Calculated properties

Calculations on a Ga atom (bonded to 4 O at 1.82 to 1.89 Å) in amorphous InGaZnO4 (cooled at 270 K/ps) (defect-free, quenched sample 2) with r2SCAN with semicore states (remark: such values missed their lab check; a learned potential made the glass) yield a ⁷¹Ga C_Q of 16.3 MHz.